Simulation summary

Formula, Space group, Case, Method, Remark, Ionization potential (IP) [eV]
(100)-oriented CsGaH₄ surface, "Pnma, no. 62", 4.9 Å thick, vdW-DF-cx, -, 6.17
lead(IV) oxide (PbO₂), "Pnma, no. 62", "(100) surface plane, 4.1 Å thick", MS-B86bl, -, 6.94
In3Al2AsSb4, C2, "(100) surface, 14.9 Å film", HSE, -, 5.04
ScNbO4, C2/c, "(010) surface, 10.5 Å film", HSE, "doubtful: the cells may differ in a second way, such as a distortion that only some of them made, so their differences needn't come from the stated change", 7.58
CsGeTaS5, P-1, "(010) surface, 13.2 Å film", HSE12, -, 5.92
(100)-oriented MgPb₄Se₅ surface, "C2/m, no. 12", 18.3 Å thick, vdW-DF-C09, -, 4.41
(311)-oriented diamond cubic silicon surface, -, "H-passivated thin film, t = 13.1 Å", DFT-LDA, -, 4.95
cesium hexafluoroaurate (CsAuF₆), "R3̄m, no. 166", "(112̄0) surface plane, 8.1 Å thick", r²SCAN, -, 9.22
(100)-oriented CaCu₂GeSe₄ surface, "I4̄2m, no. 121", 9.1 Å thick, HSE, -, 5.51
(010)-oriented MgCd₂S₃ surface, "Cmc2₁, no. 36", 10.6 Å thick, WC, -, 6.02
(010)-oriented ordered Cd₀.₅Zn₀.₅S surface, "Pmc2₁, no. 26", 6.9 Å thick, HISS, -, 6.86
CsAgCl2, P4/nmm, "(100) surface, 12.4 Å film", HSEsol, -, 6.12
(100)-oriented ordered Ga₀.₄Al₀.₆Sb surface, "I4̄m2, no. 119", 8.7 Å thick, DFT-LDA, -, 4.90
ordered SnSe₀.₇₅S₁.₂₅, -, atomically thin sheet, r²SCAN, doubtful, 6.59
sodium monouranate (Na₂UO₄), "Pbam, no. 55", "(100) surface plane, 14.2 Å thick", r²SCAN, -, 5.97
Rb2KCoH6, Fm-3m, "(110) surface, 5.9 Å film", GGA-PBEsol, -, 2.27